Crystal, Symmetry, System, Theory, Remark, Result
hexagonal elemental ruthenium, #194, Cr on Ru's site at the top of the slip by 1/3[1-100] on (0001), DFT-r2SCAN, this method probably overstates the magnetism, "QTAIM charge of Cr in the site adjacent to the fault plane 0.85 e; d_min(Cr–X) at the site nearest the fault plane, X = any neighboring atom 2.622 Å; net atomic charge of Cr from Bader analysis, far from the fault 0.86 e; nearest-neighbor distance of Cr far from the fault 2.625 Å; relaxation volume Ω_rel in the bulk-like region distant from the fault -1.0 Å^3"
(111) superlattice composed of the perovskites SrTiO3 and CaHfO3, -, "3 and 1 cation planes in turn, stress-free, space group R3, pseudocubic axes a ≤ b ≤ c, single domain at 0 K and fixed strain", DFT-PBEsol, "the same calculation in r2SCAN+rVV10 missed its lab check; the cell is polar, so this may be a frozen ferroelectric's response; omits the quantum motion that keeps real SrTiO3 non-polar", mean static relative permittivity 70.0; static εr normal to the layers 63.4; static κ along the a axis 70.1; b-axis static k value 70.6; static εr along c 69.4
"initially clean anatase TiO2(101) after substitution of 3.4 O atoms per nm², each by 2 Br", -, "removal of one surface atom as TiBr4(g), in-plane supercell area: 1.16 nm2", HSE06//r2SCAN+rVV10, not checked against measurements; an upper bound, "E_removal (easiest site found, any ligands from the surface) 1.18 eV"
host In-O bond close to the interface of an amorphous Al2O3 film on amorphous InGaZnO4, -, "2.0 Å into the amorphous InGaZnO4 from interface 1, total charge 0, reaction: In-O + H2 → In-H + H-O", r2SCAN+rVV10, one path at one site in one model; the bonds that change differ from those named; not checked against measurements, energy change from the isolated neutral site and gaseous H2 to the initial state 0.10 eV; saddle-point energy relative to the neutral site and H2 at infinite separation 0.83 eV; energy of the final state with respect to the neutral site plus free H2 -0.47 eV
"fluorinated rutile SnO2(110), with 9.3 F per nm²", -, "reaction Sn* + 4 F* + 4 Hhfac(g) → Sn vacancy + Sn(hfac)4(g) + 4 HF(g) at a top Sn atom (originally bonded to 5 O and 1 F), 1.29 nm² cell", r2SCAN+rVV10, this method missed its lab check on which materials etch; sensitive to the slab's thickness; the last uptake includes an O atom's return to its site, "overall reaction energy, normalised to the number of atoms removed 5.51 eV"
amorphous InGaZnO4 with a low mass density of 4.75 g cm⁻³, -, "Ga atom (bonded to 4 O; 3.57 Å from the defect) at interstitial H (charge +1; as a hydroxyl; nearest metals Zn at 2.6 Å, In at 2.6 Å, In at 2.7 Å, Ga at 3.3 Å and Ga at 3.6 Å)", DFT-r2SCAN, "not checked against measurements; a learned potential made the glass; includes a lasting rearrangement of the glass; without the cell's charged background, about 0.2 eV higher per unit of positive charge; with the core hole its sign may differ", initial-state chemical shift of the Ga 1s binding energy from its mean in the defect-free film -0.17 eV; initial-state Ga 1s core-level shift (CLS) from the same atom's binding energy in the pristine structure 0.09 eV
FeBr(CO)⁺ → CO⁺ + FeBr (gas phase), -, -, ωB97M-V//ωB97X-D3(BJ), not checked against measurements; a ground state's spin is unsure, reaction energy for dissociation at 0 K 7.80 eV
"atomically adsorbed hydrogen on O-covered RuAl(100) (Al-terminated, initial O coverage 20.5 per nm²)", -, periodic surface cell of 1.07 square nanometres, RPBE//rev-vdW-DF2, the same calculation in rev-vdW-DF2 missed its lab check on clean surfaces; the surface itself rearranges; an adsorbed state may be short-lived; the layer has a lower arrangement that the search missed; may include a further rebuilding of the surface, formation energy referenced to gas-phase H2 -0.54 eV; adsorption energy relative to that on the clean surface (positive = destabilized) -0.38 eV